Calculated properties

Compound & Space group & Theory & Result \\
\hline
Ba3InO & Pm-3m & HSE06 & bulk modulus K 34 GPa \\
V4Co5Pd & Cm & PBEsol & total magnetic moment per atom 0.03 μB per atom \\